At the TASK on r²SCAN geometries level, the four-layer ABAB-stacked (hexagonal) inclusion on (111) in InP in F-43m (both interfaces combined, period 55 Å) (remark: not checked against measurements; a shift away from the gap comes only from the repetition) shows a theoretical band gap narrowing of -0.005 eV, a valence band edge relative to the perfect crystal's of 0.017 eV and a conduction band edge relative to the perfect crystal's of 0.022 eV.

At the DFT-r2SCAN level, the (110) APB in CdTe in F-43m (periodic faults 30 Å apart, after lateral sliding from ideal registry, at −3% strain along the plane normal, accounting for work done against the constant load) (remark: not checked against measurements) shows a theoretical band gap narrowing of 0.562 eV, a valence band edge relative to the perfect crystal's of 0.423 eV and a conduction band edge relative to the perfect crystal's of -0.139 eV.